Crystal, Case, Functional, Remark, "Free-surface segregation energy from its most stable form, which pushes one Co off its site into an interstice, in bulk CoSi2 (negative if bound) (solute on the CoSi2 fracture surface) [eV]"
F_i at the CoSi₂(111)/3C-SiC(111) CSL interface (both surfaces Si-terminated), "one solute atom per 1.10 nm², matched at 9:13 surface cells, rotated by 13.9°, SiC strained by 1.5% and 1.5%", r2SCAN meta-GGA, "not checked against measurements; an idealized interface, with no sites tried inside the SiC", -3.15
interstitial B at the coincidence interface of Si-terminated CoSi2(111) with bcc Ta(110), "one solute atom per 1.22 nm², matched at 5:8 surface cells, rotated by 24.7°, Ta strained by 0.5% and -1.5%", r2SCAN meta-GGA, "not checked against measurements; an idealized interface, with no sites tried inside the Ta; it's nearly two separate defects in one place; on the faces it's nearly two separate defects; the conductor would break within itself first", -0.94